| crystal | system | functional | remark | ε(+2/+1) − E_VBM, 4H-SiC [eV] | ε(+1/0) − E_VBM, 4H-SiC [eV] |
|---|---|---|---|---|---|
| O vacancy near the interface of SiO2 on both polar faces of 4H-SiC | a-SiO2/4H-SiC(000-1) C-face, interface 2, 1.7 Å into the a-SiO2, site bonded to 2 Si | TASK | one site in one model; a metastable level in HSE06; the same calculation in HSE06 missed its lab check | 0.50 | 0.31 |